reaction Ru(cymene)(chd)* → Ru(cymene)* + chd* on Ru(0001) precovered with 5.7 CO per nm², 1.59 nm² cell, chd: 1,3-cyclohexadiene, cymene: p-cymene by harmonic transition-state theory on RPBE//rev-vdW-DF2 (remark: the barrier may be too high, as the path starts above the reactants' lowest state; the path may rise further; any barrier to entering the layer is left out; only an estimate, as no saddle converged; may be too fast, as any rise to the separated fragments isn't counted) → log10(s_r) at 300 °C, with s_r the reactive sticking coefficient without blocking by the layer -37.5
dissociation of adsorbed RhF6 into adsorbed RhF5 and F on Zn-precovered Rh(111) (15.9 Zn atoms per nm²), surface cell area 1.01 nm² by harmonic transition-state theory on rev-vdW-DF2 (remark: this method missed its lab check on clean surfaces' barriers; may be too fast, as any rise to the separated fragments isn't counted; further bonds break past the saddle) → log10 of the reactive sticking coefficient at 300 °C 0.0